formula & system & theory & remark & result \\
\hline
transfer of one chlorine atom from SiHCl$_3$* to the surface, leaving SiHCl$_2$*, on Co/Si-terminated CoSi(100) at an initial coverage of 20.5 Co* per nm² & 1.17 nm² cell & rev-vdW-DF2 & this method missed its lab check on clean surfaces' barriers; it may split as it lands; further bonds break past the saddle & activation energy (E$_a$) relative to the adsorbed reactant state 0.23 eV \\
m-ZrO$_2$ & magnesium on the zirconium site adjacent to nitrogen on the oxygen site, charge 0, spin 1/2, on the O site with 3 Zr at a mean 2.09 Å, about C1 symmetry, nucleus: Zr with 7 O at 2.06 to 2.28 Å, 3.02 Å from the atom with the most spin & DD-PBE0 on HSE06 geometries & the isotropic part lacks core polarization & ⁹¹Zr anisotropic hyperfine coupling constant b (A∥ = a + 2b) -2.74 MHz \\